crystal & space group & system & functional & ΔE$_f$ [eV/atom] \\
\hline
FeOCl-type INTi & - & - & r²SCAN+rVV10 & -1.39 \\
InSe$_2$TlY$_4$ & P-6m2, hexagonal & - & DFT (r2SCAN) & -1.25 \\
Ge$_3$Zr$_2$ & Immm, orthorhombic & - & DFT (r2SCAN) & -0.66 \\
Ag$_2$HgS$_4$Si & Pmn2$_1$, orthorhombic & - & r²SCAN+rVV10 & -0.41 \\
Hg$_{17}$InMg$_{18}$S$_{36}$ & C2, monoclinic & - & r²SCANh & -0.95 \\
BNa$_2$O$_5$U & Cmcm, orthorhombic & - & hybrid DFT (HSE06) & -2.79 \\
Mg$_2$Pd$_2$Si & C2/c, monoclinic & - & DFT (r2SCAN) & -0.61 \\
ordered In$_{0.125}$Ga$_{0.875}$Sb & F-43m, cubic & - & r²SCAN+rVV10 & -0.20 \\
CN$_4$Si$_2$ & Aea2, orthorhombic & - & hybrid DFT (HSE06) & -0.69 \\
B$_{12}$Ti & Fm-3m, cubic & spin polarisation off & r²SCAN+rVV10 & -0.10 \\
BaV2N4 & P-31m & - & DFT (r2SCAN) & -1.19 \\
CuGeTi & Pnma, orthorhombic & - & DFT (r2SCAN) & -0.46 \\